DFT results

[MACE-MPA-0 (machine-learned potential)] orthorhombic BaPd₂Si [Pmmn, no. 59]: frequency of the lowest Γ-point optical mode (negative values denote imaginary frequencies) = 48.09 cm-1
[DFT (LDA)] orthorhombic Mn₂FeGe₃ [Cmmm, no. 65]: frequency of the lowest Γ-point optical mode (negative values denote imaginary frequencies) = 140.0 cm-1